Calculated properties

omega-phase Ti, +1% uniaxial strain along [0001], other dimensions held by rMS-RPBEl (remark: doubtful: the average over energy may be far from the value at the Fermi level itself, and can even change the other way) => density of electronic states g(E) within roughly 0.2 eV on either side of the Fermi level 0.880 states/eV per atom
orthorhombic Ti₂W₁₀Al₃Cu [Fmm2], +3% biaxial strain in the (001) plane by PBEsol+DMFT => long-time d-shell moment in the paramagnet (maximum over sites) 0.102 μB, maximum instantaneous local moment of a d shell 1.594 μB, quasiparticle mass renormalisation 1.025
PuAl3 [Pm-3m] by DFT-LDA (remark: not the ground state) => density of electronic states g(E) within roughly 0.2 eV on either side of the Fermi level 1.967 states/eV per atom, mean Fermi speed 1.446 10⁵ m/s, degree of spin polarisation around E_F 70.67 %, Voigt–Reuss–Hill shear modulus 66.78 GPa, aggregate Young's modulus Y (VRH) 160.3 GPa, C11 164.3 GPa
monoclinic ZrSnSe₂Te₂ [P2/m] by r2SCAN+D3(BJ) => lowest optical phonon frequency at Γ (imaginary shown as negative) 28.38 cm^-1
trigonal Cr₂Ru [P3̄m1] by DFT (PBEsol) (remark: doubtful) => E_f 0.17 eV/atom
cubic HfFeIr₆ [Fm3̄m], on the lattice of HfTaIr6 by MS1 => theoretical band gap 0.00 eV
rhombohedral Zn₃Ga₂Se₆ [R3] by PET-MAD-S 1.6 (machine-learned potential) => Voigt–Reuss–Hill shear modulus 25.77 GPa, aggregate Young's modulus Y (VRH) 64.71 GPa, C11 77.03 GPa, C12 29.23 GPa, C13 21.12 GPa, C33 101.8 GPa
orthorhombic YWO₄ [Cmmm], +3% biaxial strain in the (010) plane by SevenNet-l3i5 (machine-learned potential) => strain-induced change in total energy 32.86 meV/atom, average in-plane normal stress (+ tensile, − compressive) 12.19 GPa